| Crystal | Case | Theory | Remark | Bader charge of Ru (ground state) [e] | Bader charge of Ru (with the core hole, counting its charge) [e] |
|---|---|---|---|---|---|
| pristine Ru(0001) | surface Ru atom (bonded to 9 Ru, and to C and Ru of the adsorbate; 0.1 Å above the adsorbate-free surface's top heavy atom) beside intact adsorbed RuCp2, adsorbed at a surface density of 0.99 × 10¹⁴ per cm² | r²SCAN on r²SCAN+rVV10 geometries | partly dissociated, with a bond stretched by over 18% | 0.08 | -0.22 |